DFT results

With r²SCAN+rVV10, we obtain for ZnTe (F-43m) a lowest zone-center optical phonon frequency of 181 cm⁻¹, a frequency of the highest optical mode at the Γ point (LO–TO splitting included) of 207 cm⁻¹ and an average frequency ω_avg of the polar lattice vibrations of 181 cm⁻¹.
With r²SCAN+rVV10, we obtain for CdAlCl4 (C2/m) a lowest zone-center optical phonon frequency of -39 cm⁻¹ and a frequency of the highest optical mode at the Γ point (LO–TO splitting included) of 560 cm⁻¹.
Calculations on cubic perovskite sodium magnesium trifluoride with r²SCAN+rVV10 yield a lowest zone-center optical phonon frequency of -40 cm⁻¹ and a frequency of the highest optical mode at the Γ point (LO–TO splitting included) of 659 cm⁻¹.
With r²SCAN+rVV10, we obtain for B2 potassium fluoride a lowest zone-center optical phonon frequency of 178 cm⁻¹ and a frequency of the highest optical mode at the Γ point (LO–TO splitting included) of 333 cm⁻¹.
Calculations on Cd2At2IO9(IO3) (P21) with r²SCAN+rVV10 yield a lowest zone-center optical phonon frequency of 40 cm⁻¹, a frequency of the highest optical mode at the Γ point (LO–TO splitting included) of 787 cm⁻¹ and a lowest principal static relative permittivity of 13.83.
Calculations on thallium tetrachloroaurate (C2/c) with r²SCAN+rVV10 yield a lowest zone-center optical phonon frequency of 29 cm⁻¹ and a frequency of the highest optical mode at the Γ point (LO–TO splitting included) of 358 cm⁻¹.
With r²SCAN+rVV10, we obtain for bismuth(III) fluoride (R-3) a lowest zone-center optical phonon frequency of 97 cm⁻¹, a frequency of the highest optical mode at the Γ point (LO–TO splitting included) of 489 cm⁻¹ and a lowest principal static relative permittivity of 5.95.
With r²SCAN+rVV10, we obtain for Bi2GeTe4 (P-3m1) a lowest zone-center optical phonon frequency of 27 cm⁻¹, a frequency of the highest optical mode at the Γ point (LO–TO splitting included) of 157 cm⁻¹ and an average frequency ω_avg of the polar lattice vibrations of 40 cm⁻¹.